Simulation summary

Q: What does r2SCAN+U shifted to the HSE06 gap give for In2 O5 V1 in Cmcm?
A: The photon energy at which the direct absorption coefficient reaches 1 μm⁻¹ is 2.84 eV, the computed excess of the optical onset over the energy gap is 0.10 eV, the photon energy at which the direct absorption coefficient reaches 10 μm⁻¹ is 4.43 eV, the absorption coefficient at 589 nm from direct transitions is 0.00 per μm and the ideal solar cell efficiency for a 0.5 μm thick absorber with direct absorption only is 5.3 %.